Simulation summary

| Compound | Case | Method | Remark | Result |
|---|---|---|---|---|
| clean amorphous InGaZnO4 | surface Zn atom (bonded to 3 O, and to Cl of the adsorbate; 1.5 Å below the adsorbate-free surface's top heavy atom) beside intact adsorbed Cl2, coverage 0.86 per nm² | PBEsol ΔSCF on r2SCAN+rVV10 geometries | its lab check passed, but had no case like this; one small patch, and a learned potential made the glass; partly dissociated, with a bond stretched by over 18%; at best metastable, as a reacted form is lower | Zn 2p3/2 CLS relative to the substrate component 0.35 eV |
| hydroxylated wurtzite ZnO(0001), with 5.6 bridging OH per nm² | surface Zn atom (bonded to 3 O, and to N of the adsorbate; 0.7 Å below the adsorbate-free surface's top heavy atom) beside the adsorbed product of the step O-H* + Zr(NMe2)4 → O-Zr(NMe2)3* + HNMe2, coverage 0.92 per nm² | r2SCAN ΔSCF on r2SCAN+rVV10 geometries | its lab check passed, but had no case like this; the slab has an unscreened polarization field; the slab's own field lowers the top's lines by roughly 0.2 eV against the substrate's; the product may have lower forms | Zn 2p3/2 CLS relative to the substrate component 0.00 eV; initial-state term of ΔEB(Zn 2p3/2) relative to the substrate line -0.30 eV |